Simulation summary

r²SCAN+U run on In3VO6 (R-3) (remark: without LO-TO splitting) finished: maximum zone-center phonon frequency (no LO-TO splitting) = 663 cm-1
r²SCANh run on Cu2HgSiSeS3 (No. 8) (remark: without LO-TO splitting) finished: maximum zone-center phonon frequency (no LO-TO splitting) = 505 cm-1
r²SCAN+U run on ordered inverse spinel manganese orthotitanate (remark: without LO-TO splitting) finished: maximum zone-center phonon frequency (no LO-TO splitting) = 677 cm-1
r²SCAN+U run on fresnoite-type Ba2VSi2O8 (remark: without LO-TO splitting) finished: maximum zone-center phonon frequency (no LO-TO splitting) = 1032 cm-1
PBE0 run on ilmenite-type magnesium metastannate (remark: without LO-TO splitting) finished: maximum zone-center phonon frequency (no LO-TO splitting) = 651 cm-1
r²SCANh run on InGa3O6 (Cm) (remark: without LO-TO splitting) finished: maximum zone-center phonon frequency (no LO-TO splitting) = 757 cm-1
HSEsol run on sulvanite-type copper niobium selenide (remark: without LO-TO splitting) finished: maximum zone-center phonon frequency (no LO-TO splitting) = 329 cm-1
PBE0 run on Ag7Zr6F31 (R-3) (remark: without LO-TO splitting) finished: maximum zone-center phonon frequency (no LO-TO splitting) = 577 cm-1
r²SCAN run on CdAlSbTe (R3m) (remark: without LO-TO splitting) finished: maximum zone-center phonon frequency (no LO-TO splitting) = 300 cm-1
r²SCAN+U run on Ca4MnO5 (No. 87) (remark: without LO-TO splitting) finished: maximum zone-center phonon frequency (no LO-TO splitting) = 432 cm-1
HSEsol run on chalcopyrite BeSiAs2 (remark: without LO-TO splitting) finished: maximum zone-center phonon frequency (no LO-TO splitting) = 575 cm-1
r²SCAN+U run on Ca3Ti5O12 (No. 167) (remark: without LO-TO splitting) finished: maximum zone-center phonon frequency (no LO-TO splitting) = 839 cm-1
HSE06 run on HfGe2O6 (P42/mnm) (remark: without LO-TO splitting) finished: maximum zone-center phonon frequency (no LO-TO splitting) = 863 cm-1
PBEsol run on BiGaTeO6 (P312) (remark: without LO-TO splitting) finished: maximum zone-center phonon frequency (no LO-TO splitting) = 676 cm-1
PBE0 run on Ba3Hf2O7 (No. 139) (remark: without LO-TO splitting) finished: maximum zone-center phonon frequency (no LO-TO splitting) = 681 cm-1
HSEsol run on Ba2H2O (No. 72) (remark: without LO-TO splitting) finished: maximum zone-center phonon frequency (no LO-TO splitting) = 833 cm-1